Simulation summary

HSE06@PBE run on Sn3GeSi2N8 (space group Pm), at 4 GPa finished: calculated energy band gap = 2.64 eV
mBJ run on Ge₂Hf₃N₈Si (space group Pm) finished: calculated energy band gap = 3.21 eV
GW (G₀W₀@PBE) run on CLi (space group Immm), ε_biax = +4.5% in the (001) plane finished: calculated energy band gap = 5.82 eV
GLLB-SC run on Al₃As₄In (space group P4̄3m), uniaxially strained by +2.25% along [001], zero transverse strain finished: calculated energy band gap = 1.92 eV